formula	system	theory	remark	result
amorphous-phase InGaZnO₄	O atom (bonded to 1 In and 2 Ga; 3.24 Å from the defect) at interstitial H (charge +1; as a hydroxyl; nearest metals Ga at 2.6 Å, In at 2.7 Å, In at 2.7 Å, Ga at 3.0 Å and Zn at 3.4 Å)	r2SCAN	such values missed their lab check; a learned potential made the glass; includes a lasting rearrangement of the glass	C_Q(¹⁷O) 5.92 MHz; EFG asymmetry parameter η 0.46
a-InGaO (In:Ga = 2:1)	O atom (bonded to 3 In and 1 Ga; 2.53 Å from the defect) at an O vacancy holding one H (charge -1; as H on metal; the missing O was bonded to 2 In and 1 Ga; nearest metals Ga at 1.9 Å, In at 2.1 Å, In at 2.3 Å, In at 3.2 Å and Ga at 3.3 Å)	LAK on r²SCAN geometries	such values missed their lab check; a learned potential made the glass; metals trap two of the electrons, and in HSE06 such forms are almost never as stable as charge +1	C_Q(¹⁷O) 2.26 MHz
a-InZnO (In:Zn = 2:1)	O atom (bonded to 1 In and 2 Zn; 3.24 Å from the defect) at an O vacancy with one H 4.4 Å away (charge -1; as H on metal; the missing O was bonded to 2 In and 2 Zn; the metals nearest to the vacant site are In at 1.8 Å, In at 2.0 Å, Zn at 2.2 Å, Zn at 3.2 Å and In at 3.5 Å)	r2SCAN	such values missed their lab check; a learned potential made the glass; the structure isn't a minimum in HSE06; it may ionize in a larger cell; metals trap two of the electrons, and in HSE06 such forms are almost never as stable as charge +1	C_Q(¹⁷O) 4.82 MHz; EFG asymmetry parameter η 0.56
amorphous In-Ga oxide (In:Ga = 1:2)	O atom (bonded to 1 In and 3 Ga; to 1 In and 2 Ga without the defect; 2.99 Å from the defect) at an O vacancy holding two H (charge 0; as two H on metals; the missing O was bonded to 3 Ga; nearest metals Ga at 1.9 Å, Ga at 2.3 Å, Ga at 2.4 Å, Ga at 2.9 Å and Ga at 3.0 Å)	LAK on r²SCAN geometries	such values missed their lab check; a learned potential made the glass	C_Q(¹⁷O) 3.28 MHz